DFT results

| formula | space group | case | experimental value | functional | remark | result |
|---|---|---|---|---|---|---|
| trigonal Sn2HfSe6 | P-31m | sheet, N = 2 layers | - | r²SCAN+D3(BJ) | doubtful: two programs disagree under rev-vdW-DF2 | cleavage energy 0.30 J/m² |
| cubic SnTi3 | Pm-3m | Ga-on-Sn substitution (GaSn), 1-in-8 replacement | - | PET-MAD-S 1.6 (machine-learned potential) | - | substitution energy -0.04 eV |
| monoclinic AgCuY2Se4 | Pm | - | - | r2SCAN | - | transverse speed of sound in a polycrystal 1.946 km/s; elastic Debye temperature 223.1 K |
| rhombohedral silver chloride (AgCl) | R3m | - | AgCl (rock-salt, Fm-3m): band gap 3.2 eV (300 K, indirect) | PBEsol | - | calculated band gap 1.04 eV |
| Sn6Mg5Ca | - | (010) film, approximately 14 Å in thickness, {110}-oriented in the parent tetragonal frame, silver in place of the outermost magnesium | - | HSE06 | doubtful | work function 4.27 eV |
| YAg7Al5 | C2 | Si substituting for Al (next to 6 Ag and 4 Al), 1 in 10 | - | HSE06 | - | density of states within about 0.4 eV of the Fermi level 0.241 states/eV per atom |
| Mg3Ni4P4 | C2/m | - | - | r2SCAN | - | lattice constant a 7.341 Å; lattice constant b 12.21 Å; lattice constant c 3.757 Å |
| orthorhombic Mo2WNb | Immm | (010) surface plane, 9.0 Å thin film | - | HSE06 | doubtful: it includes the strain energy of another functional's geometry | surface energy 3.15 J/m² |
| Co3Ni | R-3m | - | - | PBEsol | - | bulk modulus 241 GPa |
| cubic ordered NpAs0.25P0.75 | Im-3m | - | - | MACE-MPA-0 (machine-learned potential) | - | bulk modulus 120 GPa |
| BaMnP2S8 | P-3 | - | - | PBEsol | - | volume 20.3 Å³ per atom |
| hexagonal Tl3OAt | P63/mmc | - | - | EV93 | - | mean electron mass 0.26 electron masses |
| tetragonal GaCd2LiS4 | I-42m | - | - | MACE-MPA-0 (machine-learned potential) | - | energy of formation -0.84 eV per atom |
| tetragonal Mo2W5Nb | I4/mmm | neutral vacant W site (VW) (next to 8 W), relative to the pure elements, supercell of 32 atoms | - | PBEsol | doubtful | defect formation energy 4.21 eV |
| TlMoOCl4 | - | sheet | - | r2SCAN | - | largest spin moment on one atom 0.470 μB |
| orthorhombic ZnCuBa2 | Amm2 | - | - | PBEsol | - | volume 32.0 Å³ per atom |
| tetragonal yttrium fluoroselenide (YSeF) | P4/nmm | O-on-F substitution (OF), 1-in-16 replacement | - | PBEsol | - | substitution energy 1.31 eV |
| tetragonal Pt7ZrGe2 | I4/mmm | - | - | rev-vdW-DF2 | doubtful: it includes the strain energy of another functional's geometry | energy of formation -0.66 eV per atom |
| monoclinic SrTeF6 | C2/m | (100) surface plane, 13.4 Å thin film | - | LDA | doubtful: it includes the strain energy of another functional's geometry | surface energy 0.26 J/m² |
| rhombohedral Sn2AuSb | R3m | (11-20) surface plane, 4.1 Å thin film | - | PBEsol | - | surface energy 0.48 J/m² |
| AlSnS2 | I4/mcm | (100) surface, 3.9 Å film | - | r2SCAN | - | surface energy 0.23 J/m² |
| monoclinic Mo8W2Nb | C2/m | (100) surface plane, 11.2 Å thin film | - | WC | - | density of states within about 0.2 eV of the Fermi level 0.784 states/eV per atom |
| Bi3SbO7 | P-1 | Cd substituting for Bi (6-fold site), 1 in 12 | - | PBEsol | - | net spin moment of the cell 0.999 μB; largest spin moment on one atom 0.123 μB |
| orthorhombic Ta2ZrN4 | Cmcm | As-on-N substitution (AsN) (next to 4 Ta), 6.25% As doping | - | r2SCAN | doubtful: the cells may differ in a second way, such as a distortion that only some of them made, so their differences needn't come from the stated change | density of states within about 0.4 eV of the Fermi level 0.214 states/eV per atom |